YB4 (P4/mbm), (101) surface, 6.9 Å film
functional: optB88-vdW
theoretical energy band gap: 0.00 eV
experimental value: bulk YB4 (tetragonal, P4/mbm): band gap = 0 eV (a metal, no gap)

BaPd2Ge (P63/mmc), neutral Pd on the Ge site (PdGe), 32 atoms per supercell
functional: GGA-PBEsol
mean density of states in a window of roughly ±0.4 eV centred on EF: 0.530 states/eV per atom

L12 Fe3Ga (Pm-3m), substitutional Sn on the Ga site (SnGa), 1 of 8 replaced
functional: r2SCAN meta-GGA
a: 3.663 Å
average of the 12 shortest interatomic distances from the doping site: 2.646 Å
ΔV_atom/V_atom: 1.862 %

Y2Pd5SiGe (P4mm)
functional: r2SCAN meta-GGA
theoretical energy band gap: 0.00 eV